According to HSE06 + SOC, electrons as charge carriers in stillwellite-type barium borophosphate has a maximum power factor divided by relaxation time at room temperature of 2.9 ×10¹⁰ W/(m K² s), a maximum power factor divided by relaxation time at 600 K of 7.9 ×10¹⁰ W/(m K² s) and a maximum power factor divided by relaxation time at 900 K of 13 ×10¹⁰ W/(m K² s).
According to r²SCAN + SOC, hole carriers in Li2Sb (space group P-62c) (remark: The undoped crystal's own electrons and holes change the coefficient by 10 μV/K or more up to 10²¹ per cm³ at 300 K, up to 10²¹ at 600 K and up to 10²¹ at 900 K, and the second set's often at heavier doping and lower temperature too. Those values, of which some even have their sign reversed, hang on the overlap, and on giving electrons and holes the same relaxation time. r2SCAN can close a real gap. HSE06 gives these bands no gap) has a maximum power factor divided by relaxation time at room temperature of 2.1 ×10¹⁰ W/(m K² s) and a maximum power factor divided by relaxation time at 600 K of 0.037 ×10¹⁰ W/(m K² s).
According to HSE06 + SOC, holes in ThSe3 (space group P21/m) has a maximum power factor divided by relaxation time at room temperature of 13 ×10¹⁰ W/(m K² s), a maximum power factor divided by relaxation time at 600 K of 19 ×10¹⁰ W/(m K² s) and a maximum power factor divided by relaxation time at 900 K of 24 ×10¹⁰ W/(m K² s).
At the r²SCAN + SOC level, hole carriers in orthorhombic inverse perovskite Sr3SiO (remark: The undoped crystal's own electrons and holes change the coefficient by 10 μV/K or more up to 10¹⁸ per cm³ at 600 K and up to 10¹⁹ at 900 K, and the second set's often at heavier doping and lower temperature too. Those values hang on the gap, and on giving electrons and holes the same relaxation time. r2SCAN usually makes a gap too narrow. HSE06 gives these bands a gap of 0.71 eV) shows a maximum power factor divided by relaxation time at room temperature of 8.8 ×10¹⁰ W/(m K² s), a maximum power factor divided by relaxation time at 600 K of 22 ×10¹⁰ W/(m K² s) and a maximum power factor divided by relaxation time at 900 K of 32 ×10¹⁰ W/(m K² s).
At the r²SCAN + SOC level, electrons as charge carriers in zirconium diarsenide (space group Pnma) (remark: The undoped crystal's own electrons and holes change the coefficient by 10 μV/K or more up to 10²¹ per cm³ at 300 K, up to 10²¹ at 600 K and up to 10²¹ at 900 K, and the second set's often at heavier doping and lower temperature too. Those values hang on the overlap, and on giving electrons and holes the same relaxation time. r2SCAN can close a real gap. HSE06 gives these bands no gap) shows a maximum power factor divided by relaxation time at room temperature of 2.5 ×10¹⁰ W/(m K² s), a maximum power factor divided by relaxation time at 600 K of 7.8 ×10¹⁰ W/(m K² s) and a maximum power factor divided by relaxation time at 900 K of 13 ×10¹⁰ W/(m K² s).
At the r²SCAN + SOC level, hole carriers in SrCu2GeSe4 (space group Ama2) (remark: The undoped crystal's own electrons and holes change the coefficient by 10 μV/K or more up to 10¹⁹ per cm³ at 900 K, and the second set's often at heavier doping and lower temperature too. Those values hang on the gap, and on giving electrons and holes the same relaxation time. r2SCAN usually makes a gap too narrow. HSE06 gives these bands a gap of 1.70 eV) shows a maximum power factor divided by relaxation time at room temperature of 8.3 ×10¹⁰ W/(m K² s), a maximum power factor divided by relaxation time at 600 K of 21 ×10¹⁰ W/(m K² s) and a maximum power factor divided by relaxation time at 900 K of 30 ×10¹⁰ W/(m K² s).
According to HSE06 + SOC, holes in Zn2Sn2Sb3As (space group C2) has a maximum power factor divided by relaxation time at room temperature with a Seebeck coefficient magnitude of at least 100 μV/K of 3.6 ×10¹⁰ W/(m K² s), a maximum power factor divided by relaxation time at 600 K with a Seebeck coefficient magnitude of at least 100 μV/K of 14 ×10¹⁰ W/(m K² s) and a maximum power factor divided by relaxation time at 900 K with a Seebeck coefficient magnitude of at least 100 μV/K of 31 ×10¹⁰ W/(m K² s).
At the HSE06 + SOC level, electrons as charge carriers in ZnAlPSe (space group R3m) shows a maximum power factor divided by relaxation time at 600 K with a Seebeck coefficient magnitude of at least 100 μV/K of 26 ×10¹⁰ W/(m K² s).